r²SCAN+rVV10 run on Si(100)-(2×1), with one F on each dimer atom, surface F atom (bonded to Si, and to Al of the adsorbate; 0.1 Å above the adsorbate-free surface's top heavy atom) beside intact adsorbed AlMe2Cl, coverage 0.85 per nm² (remark: at best metastable, as a reacted form is lower) finished: bond length F-Si = 1.69 Å, bond length F-Al (to the adsorbate) = 1.96 Å
r²SCAN+rVV10 run on (0001) face of beta-Si₃N₄ with surface densities of 6.0 nm⁻² F and 6.0 nm⁻² NH, surface F atom (bonded to Si, and to Al of the adsorbate; level with the adsorbate-free surface's top heavy atom) beside intact adsorbed AlMe2Cl, 0.67 nm⁻² coverage finished: bond length F-Si = 1.64 Å, bond length F-Al (to the adsorbate) = 1.97 Å